Calculated properties

1. ordered Ga0.25Al0.75N (space group I-42m, tetragonal): r2SCAN volume per atom 10.7 Å3/atom
2. GaScGe2 (space group Cmcm, orthorhombic): r2SCAN volume per atom 18.6 Å3/atom
3. Ag2CuPt3 (space group P-3m1, trigonal): r2SCAN volume per atom 15.2 Å3/atom
4. Y11Ga20VO48 (space group C2): r2SCANh volume per atom 11.4 Å3/atom
5. GaNi3Zr2 (space group P6_3/mmc, hexagonal): PBEsol volume per atom 14.1 Å3/atom
6. V3IrO9 (space group P-6c2, hexagonal): r2SCAN volume per atom 17.4 Å3/atom
7. Zn3Ta8 (space group C2/m, monoclinic): r2SCAN volume per atom 17.1 Å3/atom
8. Bi4Te3S3 (space group R3m): HSE06+D3 volume per atom 28.3 Å3/atom
9. Ta2Hf2C3 (space group C2/m, monoclinic): r2SCAN volume per atom 13.3 Å3/atom
10. Zn3LaBa (space group Cmcm, orthorhombic): r2SCAN+rVV10 volume per atom 27.6 Å3/atom
11. HfInRbO4 (space group Pm, monoclinic): r2SCAN volume per atom 17.3 Å3/atom
12. V2TiN3 (space group Immm, orthorhombic): r2SCAN volume per atom 9.2 Å3/atom
13. Hf15PdZn16O48 (space group R3, rhombohedral): HSE06 volume per atom 11.5 Å3/atom
14. Na3LiGa3Ge3O13H (space group R3c, rhombohedral): r2SCAN volume per atom 15.1 Å3/atom
15. Dy2Sn2O7 (space group Fd-3m): r2SCAN volume per atom 12.7 Å3/atom
16. LiMg23MnMo7N32 (space group Cm): r2SCANh volume per atom 12.6 Å3/atom